Calculated properties

Formula	Method	Remark	Result
amorphous SiAlBOx (Si:Al:B = 58:32:10)	r2SCAN+rVV10	a learned potential made the glass	harmonic heat capacity (500 K) 1.00 J/(g K); harmonic heat capacity (600 K) 1.07 J/(g K)
amorphous Zn35In33Ga32 oxide	r2SCAN+rVV10	a learned potential made the glass	harmonic heat capacity (500 K) 0.503 J/(g K); harmonic heat capacity (600 K) 0.518 J/(g K)
amorphous Zr43Ti38Nb19 oxide	r2SCAN+rVV10	a learned potential made the glass	harmonic heat capacity (100 K) 0.198 J/(g K); harmonic heat capacity (150 K) 0.315 J/(g K); harmonic heat capacity (200 K) 0.407 J/(g K); harmonic heat capacity (250 K) 0.476 J/(g K); harmonic heat capacity (300 K) 0.527 J/(g K); harmonic heat capacity (400 K) 0.592 J/(g K)
amorphous HfZrLaOx (Hf:Zr:La = 52:39:9)	r2SCAN+rVV10	a learned potential made the glass	harmonic heat capacity (100 K) 0.135 J/(g K); harmonic heat capacity (150 K) 0.205 J/(g K); harmonic heat capacity (200 K) 0.259 J/(g K); harmonic heat capacity (250 K) 0.299 J/(g K); harmonic heat capacity (300 K) 0.328 J/(g K); harmonic heat capacity (400 K) 0.364 J/(g K)
amorphous aluminum titanium oxide (Ti/(Al+Ti) = 0.12)	r2SCAN+rVV10	a learned potential made the glass	harmonic heat capacity (100 K) 0.216 J/(g K); harmonic heat capacity (150 K) 0.388 J/(g K); harmonic heat capacity (200 K) 0.540 J/(g K); harmonic heat capacity (250 K) 0.665 J/(g K); harmonic heat capacity (300 K) 0.763 J/(g K); harmonic heat capacity (400 K) 0.899 J/(g K)
amorphous SnInHfGaOx (Sn:In:Hf:Ga = 46:27:16:11)	r2SCAN+rVV10	a learned potential made the glass	harmonic heat capacity (100 K) 0.151 J/(g K); harmonic heat capacity (150 K) 0.224 J/(g K); harmonic heat capacity (200 K) 0.281 J/(g K); harmonic heat capacity (250 K) 0.323 J/(g K); harmonic heat capacity (300 K) 0.354 J/(g K); harmonic heat capacity (400 K) 0.394 J/(g K)
amorphous TaBiSiOx (Ta:Bi:Si = 67:17:16)	r2SCAN+rVV10	a learned potential made the glass	harmonic heat capacity (100 K) 0.134 J/(g K); harmonic heat capacity (150 K) 0.193 J/(g K); harmonic heat capacity (200 K) 0.238 J/(g K); harmonic heat capacity (250 K) 0.273 J/(g K); harmonic heat capacity (300 K) 0.300 J/(g K); harmonic heat capacity (400 K) 0.336 J/(g K)
amorphous Ge–Te–Se (34 at.% Ge, 37 at.% Te and 29 at.% Se)	r2SCAN+rVV10	a learned potential made the glass	harmonic heat capacity (100 K) 0.194 J/(g K); harmonic heat capacity (150 K) 0.225 J/(g K); harmonic heat capacity (200 K) 0.240 J/(g K); harmonic heat capacity (250 K) 0.248 J/(g K); harmonic heat capacity (300 K) 0.252 J/(g K); harmonic heat capacity (400 K) 0.257 J/(g K)
amorphous SnAlWOx (Sn:Al:W = 59:22:19)	r2SCAN+rVV10	a learned potential made the glass	harmonic heat capacity (500 K) 0.464 J/(g K); harmonic heat capacity (600 K) 0.482 J/(g K)
amorphous BiPbBaOx (Bi:Pb:Ba = 43:37:20)	r2SCAN+rVV10	a learned potential made the glass	harmonic heat capacity (100 K) 0.137 J/(g K); harmonic heat capacity (150 K) 0.173 J/(g K); harmonic heat capacity (200 K) 0.197 J/(g K); harmonic heat capacity (250 K) 0.214 J/(g K); harmonic heat capacity (300 K) 0.225 J/(g K); harmonic heat capacity (400 K) 0.238 J/(g K)
amorphous Al-Si-O-N (cation ratio Al:Si = 77:23, N/(N+O) = 0.5)	r2SCAN+rVV10	a learned potential made the glass	harmonic heat capacity (100 K) 0.194 J/(g K); harmonic heat capacity (150 K) 0.362 J/(g K); harmonic heat capacity (200 K) 0.517 J/(g K); harmonic heat capacity (250 K) 0.648 J/(g K); harmonic heat capacity (300 K) 0.754 J/(g K); harmonic heat capacity (400 K) 0.904 J/(g K)
amorphous Si:H (28 at.% H, density 2.260 g/cm³)	r2SCAN+rVV10	a learned potential made the glass	harmonic heat capacity (500 K) 0.986 J/(g K); harmonic heat capacity (600 K) 1.03 J/(g K)
amorphous In65Hf24Zr11 oxide	r2SCAN+rVV10	a learned potential made the glass	harmonic heat capacity (500 K) 0.392 J/(g K); harmonic heat capacity (600 K) 0.403 J/(g K)
amorphous hafnium titanium oxide (Hf₀.₇₇Ti₀.₂₃O₂)	r2SCAN+rVV10	a learned potential made the glass	harmonic heat capacity (500 K) 0.369 J/(g K); harmonic heat capacity (600 K) 0.382 J/(g K)
amorphous Si–As–Se (37 at.% Si, 33 at.% As and 30 at.% Se)	r2SCAN+rVV10	a learned potential made the glass	harmonic heat capacity (100 K) 0.227 J/(g K); harmonic heat capacity (150 K) 0.293 J/(g K); harmonic heat capacity (200 K) 0.335 J/(g K); harmonic heat capacity (250 K) 0.361 J/(g K); harmonic heat capacity (300 K) 0.377 J/(g K); harmonic heat capacity (400 K) 0.396 J/(g K)
Fe–Co–B glass (69 at.% Fe, 14 at.% Co and 17 at.% B)	DFT (r2SCAN)	a learned potential made the glass	harmonic heat capacity (100 K) 0.233 J/(g K); harmonic heat capacity (150 K) 0.330 J/(g K); harmonic heat capacity (200 K) 0.387 J/(g K); harmonic heat capacity (250 K) 0.422 J/(g K); harmonic heat capacity (300 K) 0.445 J/(g K); harmonic heat capacity (400 K) 0.471 J/(g K)